At the PET-OMAD-S (machine-learned potential) level, Cs4BaSr3Bi4 [I-42m] shows a bulk modulus K of 13 GPa.
According to PET-OMAD-S (machine-learned potential), Ga2Al2Ti2Lu [Imm2, no. 44] has a bulk modulus K of 91 GPa.
At the PET-OMat-S (machine-learned potential) level, PdNbTa2 [P4/mmm, no. 123] shows a bulk modulus K of 190 GPa.
According to MACE-MPA-0 (machine-learned potential), La2P [I41/amd, no. 141] has a bulk modulus K of 39 GPa.
At the GGA-PBEsol level, In2GeS [I-42d, no. 122] shows a bulk modulus K of 50 GPa.
According to GGA-PBEsol, BeRbK3P2 [R3m, no. 160] has a bulk modulus K of 18 GPa.
According to PET-OMat-S (machine-learned potential), SnPt2HfCa [I-4m2, no. 119] has a bulk modulus K of 103 GPa.
At the HSE level, Ga2CuPd4Sc [P4/mmm, no. 123] shows a bulk modulus K of 144 GPa.
At the GGA-PBEsol level, Al2GaInO6 [R-3, no. 148] shows a bulk modulus K of 172 GPa.
According to rVV10, Al2Ba2Se5 [P-3m1, no. 164] has a bulk modulus K of 40 GPa.
At the GGA-PBEsol level, Pd7Zn [I4/mmm] shows a bulk modulus K of 196 GPa.
At the GGA-PBEsol level, In2S2Te [I41md, no. 109] shows a bulk modulus K of 16 GPa.
According to MACE-MPA-0 (machine-learned potential), Ni2CoPt6Cd3 [C2/m, no. 12] has a bulk modulus K of 165 GPa.
According to GGA-PBEsol, AlSc5N6 [Pmmm, no. 47] has a bulk modulus K of 217 GPa.
According to PET-OMat-S (machine-learned potential), Tl2HSI [P4mm, no. 99] has a bulk modulus K of 10 GPa.
At the SevenNet-0 (machine-learned potential) level, Ti2K2F4BrCl3 [I4mm, no. 107] shows a bulk modulus K of 42 GPa.
According to PET-MAD-S 1.6 (machine-learned potential), CaMgPd2Zn [I-4m2] has a bulk modulus K of 70 GPa.
According to GGA-PBEsol, AgAuCaBa [Amm2, no. 38] has a bulk modulus K of 36 GPa.
According to GGA-PBEsol, Al2CuIr [P4/mmm, no. 123] has a bulk modulus K of 181 GPa.
At the GGA-PBEsol level, Ba3MgSe4 [Pm-3m] shows a bulk modulus K of 43 GPa.
At the GGA-PBEsol level, NbSe4 [P4/mcc, no. 124] shows a bulk modulus K of 56 GPa.
At the GGA-PBEsol level, InTl2NaBr4 [P2/m, no. 10] shows a bulk modulus K of 21 GPa.
At the PET-MAD-S 1.6 (machine-learned potential) level, AlCs2Br5 [P4/mmm, no. 123] shows a bulk modulus K of 11 GPa.
At the GGA-PBEsol level, AlZn2Ag4 [I4/mmm, no. 139] shows a bulk modulus K of 101 GPa.
According to PET-MAD-S 1.6 (machine-learned potential), Cu2Mg2Ba [I4/mmm, no. 139] has a bulk modulus K of 40 GPa.
At the SevenNet-l3i5 (machine-learned potential) level, Al2InLuO6 [P-3m1, no. 164] shows a bulk modulus K of 178 GPa.
According to r2SCAN+D3(BJ), BiAl4Sb3 [I4mm, no. 107] has a bulk modulus K of 24 GPa.
At the WC level, AlK2F6 [P-3m1, no. 164] shows a bulk modulus K of 32 GPa.
According to r²SCAN, Fe2PtPd [Cmmm] has a bulk modulus K of 198 GPa.
According to HSE, InCr2 [I4/mmm, no. 139] has a bulk modulus K of 178 GPa.
At the PET-OMAD-S (machine-learned potential) level, Li2AgAsS4 [I-42m, no. 121] shows a bulk modulus K of 40 GPa.
At the PET-OMat-S+D3(BJ) (machine-learned potential) level, Li2BaTe2 [I4/mmm, no. 139] shows a bulk modulus K of 33 GPa.